According to r²SCAN+rVV10, a full inhibitor layer of phenylphosphonic acid (bound by PhPO3H2 → PC6H6O3* + ½ H2) on clean TiN(100) (grafting density 4.5 molecules/nm², 1.78 nm² simulation cell) (remark: its electronic state is in doubt) has a work function of 2.82 eV.